- H interstitial at the NiAl(110)/wurtzite AlN(000-1) CSL interface with N-terminated AlN, most stable interstitial site, one solute atom per 0.93 nm², matched at 8:11 surface cells, rotated by 12.4°, AlN strained by 3.7% and -2.7%: r²SCAN (remark: not checked against measurements; an idealized interface, with no sites tried inside the AlN) ΔE for moving the solute from an interstitial site in bulk NiAl to the segregation site (negative = downhill) -0.88 eV